Calculated properties

α-cristobalite SiO2(101) surface with 4.9 single silanol groups per nm², band of the O-H stretch of weakly hydrogen-bonded OH bonded to Mg and Si (one mode per cell) at the reacting site after the step Mg-O-H* + HfCl4 → Mg-O-HfCl3* + HCl (earlier: MgCp2 binds at O-H and loses Cp as CpH, then H2O replaces the grafted group's Cp with OH, releasing CpH), 1.6 nm² supercell
functional: rev-vdW-DF2
remark: the product may have lower forms
average length of the stretching bonds: 0.987 Å